r²SCAN predicts that H_i in a-In-Sn-Zn-O (In:Sn:Zn = 3:1:2) (E$_{F}$ − E$_{CBM}$ = 0, Δμ = 0 with respect to ½H$_{2}$) (remark: a learned potential made the glass; not checked against measurements) has a standard deviation over sites of the formation energy (charge +1) of 0.17 eV and a standard deviation over sites of the formation energy (charge -1, counting only the hydride at -1) of 0.21 eV. r2SCAN on r2SCAN+rVV10 geometries predicts that a surface O atom (bonded to H and Zn; accepting 2 H bonds from O; 0.6 Å above the adsorbate-free surface's top heavy atom) beside intact adsorbed HCOOH on hydroxylated wurtzite ZnO(0001), with 5.6 bridging OH per nm² (coverage 0.92 per nm²) (remark: the slab has an unscreened polarization field; at best metastable, as a reacted form is lower; a bond of the surface opens) has a Bader charge of O (ground state) of -1.29 e and a Bader charge of O (with the core hole, counting its charge) of -0.78 e. LAK with a full core hole on r2SCAN geometries gives an O atom (neighbours Ga at 1.89 Å (which has 5 O), In at 2.06 Å (5 O), In at 2.13 Å (5 O)) in amorphous In-Ga oxide (In:Ga = 1:2) (defect-free, quenched sample 5, 1 eV broadening, energy scale calibrated to ZnO's measured peak) (remark: such values missed their lab check; a learned potential made the glass) an onset of the O K-edge absorption (where the cross-section reaches 0.25 Mb) of 531.95 eV, a centroid of the O K-edge absorption (over 528 to 548 eV) of 538.35 eV, a peak energy of the O K-edge absorption (1st of 2 peaks) of 535.9 eV and a peak energy of the O K-edge absorption (2nd of 2 peaks) of 538.9 eV. rev-vdW-DF2 predicts that Mo(PF$_{3}$)* on the Mo/N-terminated β-Mo$_{2}$N(001) surface (remark: this method missed its lab check) has a formation energy (against Mo(s), HF(g), PH3(g) and H2(g)) of -1.11 eV. rev-vdW-DF2//r2SCAN+rVV10 predicts that the reaction O-W(NtBu)2(NMe2)* + H → O-W(NtBu)2* + HNMe2 (ligand's removal by a hydrogen atom; following O-H* + W(NtBu)2(NMe2)2 → O-W(NtBu)2(NMe2)* + HNMe2; the grafted W is bonded to one O of the surface) on α-cristobalite SiO$_{2}$(101) with a single-silanol surface concentration of 4.9 × 10¹⁴ cm⁻² (1.63 nm² supercell) (remark: not checked against measurements; the surface has already gained unpaired spins) has an adsorption energy before reaction (negative if bound) of -0.93 eV. rev-vdW-DF2 predicts that TiCpCl3 adsorbed on Al-terminated Al3Ti(110) precovered with 17.1 Al per nm² (surface cell area 1.4 nm²) has a shortest bond from adsorbate Cl to surface Al of 2.47 Å, a longest Ti-C bond length within the adsorbate of 2.38 Å, a longest C-C bond length within the adsorbate of 1.42 Å and a longest Ti-Cl bond length within the adsorbate of 2.37 Å. optB88-vdW on rev-vdW-DF2 geometries gives an ordered monolayer of the alkyne C20H38 (R-C≡CH → RCC* + ½ H2, R = octadecyl) on bare Ta(110) (remark: not checked against measurements; a small difference, which magnifies errors) a reaction energy per added molecule (on going from 3.72 to 4.35 per nm², negative if favourable) of -5.9 eV and a reaction energy per added molecule (on going from 4.35 to 5.21 per nm², negative if favourable) of -5.4 eV. LAK on r2SCAN geometries predicts that a Ga atom (bonded to 4 O; 3.80 Å from the defect) at an O vacancy holding one H (charge +1; as H on metal; the missing O was bonded to 2 Ga and 1 Zn; nearest metals Ga at 1.9 Å, Zn at 2.0 Å, Ga at 2.5 Å, Ga at 2.5 Å and Zn at 3.5 Å) in Ga-Zn-O in the amorphous phase (Ga:Zn at. ratio 2:1) (remark: such values missed their lab check; a learned potential made the glass; includes a lasting rearrangement of the glass) has a quadrupole coupling C_Q of ⁷¹Ga of 19.5 MHz.